DFT-r2SCAN gives CoPdZn10 (C2/m) a ⟨dNN⟩ (Co site, 12-fold coordination) of 2.634 Å.